DFT results

monoclinic HfO2 (P2_1/c), barium–fluorine complex (Ba_Hf–F_i), charge 0, spin 1/2, about C1 symmetry, nucleus: Ba with 1 F at 2.40 Å and 7 O at 2.41 to 2.70 Å, part of the defect, 2.43 Å from the atom with the most spin | HSE (remark: a lower, rearranged state exists; the isotropic part lacks core polarization) | isotropic ¹³⁷Ba hyperfine coupling a: 93.9 MHz | anisotropic ¹³⁷Ba hyperfine parameter b (A∥ = a + 2b): 52.8 MHz